Calculated properties

## CdI2-type PdTe2, Co-on-Pd substitution, 1 in every 9 substituted
r²SCAN results
density of states within about 0.4 eV of the Fermi level: 0.445 states/eV per atom

## trigonal AgCu3Al6 (P3m1), In-on-Al substitution (site 4 of 6), 1 in every 24 substituted
r²SCAN+SOC results
density of states within about 0.4 eV of the Fermi level: 0.246 states/eV per atom

## orthorhombic IrPdGe2 (Pmn2_1)
r²SCAN results
density of states within about 0.4 eV of the Fermi level: 0.212 states/eV per atom
shear modulus (Hill average): 80.73 GPa
Young's modulus (Hill average): 208.9 GPa
Poisson's ratio (Hill average): 0.294
longitudinal speed of sound in a polycrystal: 4.868 km/s
transverse speed of sound in a polycrystal: 2.629 km/s

## tetragonal Ru3CoAl4 (P4/mmm)
optB88-vdW results
density of states within about 0.4 eV of the Fermi level: 0.702 states/eV per atom

## orthorhombic Sr2MgIr3Sb4 (C222), Pd-on-Ir substitution (4-fold site), 1 in every 9 substituted
r²SCAN+rVV10 results
density of states within about 0.4 eV of the Fermi level: 0.433 states/eV per atom

## AuAg3In (R3m), Zn substituting for In, 1 in 7
BEEF-vdW results
density of states within about 0.4 eV of the Fermi level: 0.315 states/eV per atom

## V2Co3Pt (Cmmm)
GGA-PBEsol results
remark: doubtful: it relaxed to a cell whose proportions differ from the given one's by over 8%
density of states within about 0.4 eV of the Fermi level: 1.082 states/eV per atom

## monoclinic SnTiNb2S8 (C2)
HSE06+D3(BJ) results
remark: doubtful: the cell's symmetry or starting geometry may have kept it from a lower structure
density of states within about 0.4 eV of the Fermi level: 0.301 states/eV per atom

## YSc2GaC (P4/mmm)
HSE results
density of states within about 0.4 eV of the Fermi level: 0.153 states/eV per atom
shear modulus (Hill average): 86.84 GPa
Young's modulus (Hill average): 201.9 GPa
elastic constant C11: 226.5 GPa
elastic constant C12: 48.45 GPa
elastic constant C13: 29.18 GPa

## beta1-Cu3Al, Si-on-Cu substitution (next to 4 Al and 4 Cu), 1 in every 24 substituted
r²SCAN+rVV10 results
density of states within about 0.4 eV of the Fermi level: 0.249 states/eV per atom

## tetragonal Ba2AgIn3Sn4 (P-4m2), neutral In vacancy (4-fold site), 30-atom simulation cell
optB88-vdW results
density of states within about 0.4 eV of the Fermi level: 0.377 states/eV per atom

## In8GaSn6 (R-3)
HISS results
density of states within about 0.4 eV of the Fermi level: 0.388 states/eV per atom